First-principles data

At the SCAN+rVV10 level, a Mn atom occupying a vanadium lattice site in MgO4V2 (space group I41/amd, No. 141) (1 in 8) (remark: not the ground state) shows a density of states N(E) averaged over approximately EF ± 0.4 eV of 0.353 states/eV per atom, a degree of spin polarisation around EF of 99.89 %, a net μ_spin per cell of 18 μ_B and a maximum atom-resolved spin moment of 4.070 μ_B.

According to r²SCAN, an Al atom occupying a Si lattice site (3-fold site) in Cu4Sc3Si4 (space group C2/m, No. 12) (1 in 12) has a density of states N(E) averaged over approximately EF ± 0.4 eV of 0.285 states/eV per atom.

According to HSE, a Ta atom occupying a Ca lattice site in Ca2GdO3 (space group C2/m, No. 12) (1 in 8) has a density of states N(E) averaged over approximately EF ± 0.4 eV of 0.076 states/eV per atom, a degree of spin polarisation around EF of 14.78 %, a net μ_spin per cell of 0.996 μ_B and a maximum atom-resolved spin moment of 7.111 μ_B.

At the r2SCAN+D3(BJ)-ATM level, a neutral O vacancy defect in InLaOY2 (space group P4/mmm, No. 123) (30-atom cell) shows a density of states N(E) averaged over approximately EF ± 0.4 eV of 0.661 states/eV per atom.

At the GGA-PBEsol level, Fe2CoGe (space group F-43m) shows a density of states N(E) averaged over approximately EF ± 0.4 eV of 0.648 states/eV per atom, a degree of spin polarisation around EF of -3.07 %, a Voigt–Reuss–Hill shear modulus of 86.08 GPa, a Young's modulus E in the Hill approximation of 229.1 GPa, a C11 of 283.7 GPa and a C12 of 197.0 GPa.

At the optB88-vdW level, Ba2CoNZn (space group P4/mmm, No. 123) shows a density of states N(E) averaged over approximately EF ± 0.4 eV of 0.651 states/eV per atom.

According to GGA-PBEsol, a P atom occupying a Si lattice site (site 4 of 5) in C7Mo2Si5 (space group R3m, No. 160) (20% P) has a density of states N(E) averaged over approximately EF ± 0.4 eV of 0.279 states/eV per atom.

At the r2SCAN+rVV10 level, a Fe atom occupying a Mn lattice site in Cu2MnNi (space group I4/mmm, No. 139) (1 in 9) shows a density of states N(E) averaged over approximately EF ± 0.4 eV of 0.419 states/eV per atom, a degree of spin polarisation around EF of -24.72 %, a net μ_spin per cell of 38.71 μ_B and a maximum atom-resolved spin moment of 3.804 μ_B.

According to optB88-vdW, AuScSn (space group P-62m, No. 189) has a density of states N(E) averaged over approximately EF ± 0.4 eV of 0.567 states/eV per atom.

At the rVV10 level, HfNbS2Te2 (space group Cm, No. 8) (remark: doubtful: the average over energy may be far from the value at the Fermi level itself, and can even change the other way) shows a density of states N(E) averaged over approximately EF ± 0.4 eV of 0.509 states/eV per atom.

At the HSE level, a Gd substitutional in Rh (1 in 27) shows a density of states N(E) averaged over approximately EF ± 0.4 eV of 0.907 states/eV per atom, a degree of spin polarisation around EF of -1.13 %, a net μ_spin per cell of 6.342 μ_B and a maximum atom-resolved spin moment of 7.031 μ_B.

According to r2SCAN+SOC, a neutral Pt self-interstitial in Ca3Ge3Pt2 (space group P21/m, No. 11) (32-atom cell) has a density of states N(E) averaged over approximately EF ± 0.4 eV of 0.447 states/eV per atom.

At the GGA-PBEsol level, an In atom occupying a Co lattice site in Heusler Co2FeSi (1 in 16) shows a density of states N(E) averaged over approximately EF ± 0.4 eV of 1.063 states/eV per atom, a degree of spin polarisation around EF of -65.88 %, a net μ_spin per cell of 40.27 μ_B and a maximum atom-resolved spin moment of 2.708 μ_B.

At the HSE level, a Zr atom occupying a Hf lattice site in Cu4HfZn (space group F-43m, No. 216) (1 in 4) shows a density of states N(E) averaged over approximately EF ± 0.4 eV of 0.218 states/eV per atom.

According to DFT-LDA, Co6AgCu7 (space group Amm2) has a density of states N(E) averaged over approximately EF ± 0.4 eV of 0.850 states/eV per atom, a degree of spin polarisation around EF of -50.51 % and a maximum atom-resolved spin moment of 1.515 μ_B.

At the HSEsol level, a neutral C vacancy defect (site 1 of 2) in CTaTi (space group R3m, No. 160) (24-atom cell) shows a density of states N(E) averaged over approximately EF ± 0.4 eV of 0.428 states/eV per atom.